DFT results

When Cd2Fe3In (P4/mmm) is calculated with DFT-LDA, the average volume per atom is 15 Å3/atom. When Al2Ba3Ge2 (Immm) is calculated with OFR2, the average volume per atom is 31 Å3/atom. We ran PET-OMAD-S (machine-learned potential) on AsPSb2Sc4 (P2/m) and found that its average volume per atom is 21 Å3/atom. When Co4Ni3Pd2Pt (P4mm) (at 10 GPa) is calculated with EAM (force field), the average volume per atom is 12 Å3/atom. We ran DFT (PBEsol) on In3Rh (P42/mnm) (+0.75% biaxial strain in the (110) plane) and found that its average volume per atom is 22 Å3/atom. When BiO6Ti2Y (I4mm) is calculated with PET-OMat-S (machine-learned potential), the average volume per atom is 16 Å3/atom. We ran optPBE-vdW on Pt5Si2 (C2/c) and found that its average volume per atom is 16 Å3/atom. We ran optB88-vdW on ReSnTe4 (P2/m) and found that its average volume per atom is 30 Å3/atom. We ran PET-MAD-S 1.6+D3(BJ) (machine-learned potential) on MgZn3S4 (P-43m) and found that its average volume per atom is 20 Å3/atom. We ran DFT (PBEsol) on C3N6Sc2 (R-3c) and found that its average volume per atom is 13 Å3/atom. We ran MACE-MPA-0 (machine-learned potential) on NiPtSe2 (Pnnm) (remark: doubtful: it relaxed to a cell whose proportions differ from the given one's by over 8%) and found that its average volume per atom is 18 Å3/atom. We ran vdW-DF-cx on K2TeCl4Br2 (I4/mmm) and found that its average volume per atom is 31 Å3/atom.